- Y2CN2O2 (P-3m1, trigonal), -3% biaxial strain in the (0001) plane: GLLB-SC computed minimum direct band gap 7.350 eV
- ordered WS0.5Te1.5 (P-3m1, trigonal): optPBE-vdW volume 25 A^3/atom
- HfThCl8 (I-4m2, tetragonal), +0.5% biaxial strain in the (110) plane: HSE06+BSE (remark: doubtful) ground-state direct-exciton binding energy 0.826 eV, real part of the complex refractive index at 589 nm with excitonic effects 2.168
- HfTi2Te6 (P-31m, trigonal): HSE06+D3(BJ) (remark: without LO-TO splitting) highest optical phonon frequency at Γ 285 cm⁻¹
- L21 VRu2Si, at 5 GPa: LDA (remark: not the ground state) net magnetization 0.2 μ_B/atom
- ordered Sc0.5Al0.5N (P3m1, trigonal), -0.8% biaxial strain in the (0001) plane: GGA-PBEsol computed minimum direct band gap 2.988 eV
- La3RhAl3Ge2 (P-62m): r²SCAN DOS near E_F (about ±0.2 eV) 0.335 states/eV per atom
- AgCuPS4 (I-4, tetragonal): PET-OMAD-S (machine-learned potential) (remark: without LO-TO splitting) highest optical phonon frequency at Γ 515 cm⁻¹